Calculated properties

* Nb3Ni2Si4Ta (Cm): RPA@r2SCAN energy of mixing from Nb2NiSi2 and Ta2NiSi2 in the Immm structure -0.668 meV/atom